formula & space group & case & theory & remark & residual resistivity [μΩ cm] & residual resistivity per defect concentration [μΩ cm per % of sites] \\
\hline
cubic W & Im-3m & hafnium atoms randomly occupying tungsten lattice sites, concentration of 12.0 per 100 host sites, no thermal vibrations, isotropic average & LDA + Kubo-Greenwood on PBEsol geometries & spin-orbit coupling, which is left out, would probably raise it & 14.9 & 1.2 \\
cubic Ta & Im-3m & niobium atoms randomly occupying tantalum lattice sites, concentration of 12.0 per 100 host sites, no thermal vibrations, isotropic average & LDA + Kubo-Greenwood on PBEsol geometries & spin-orbit coupling, which is left out, would probably raise it & 1.5 & 0.12 \\
hexagonal Ru & P6$_{3}$/mmc & tantalum atoms randomly occupying ruthenium lattice sites, concentration of 3.1 per 100 host sites, no thermal vibrations, isotropic average & LDA + Kubo-Greenwood on PBEsol geometries & - & 8.3 & 2.7 \\
cubic Al & Fm-3m & tin atoms randomly occupying aluminum lattice sites, concentration of 25.0 per 100 host sites, no thermal vibrations, isotropic average & PBEsol + Kubo-Greenwood & the lattice partly rebuilt itself on relaxing; a cell changed shape, which a film might not allow & 17.8 & 0.71 \\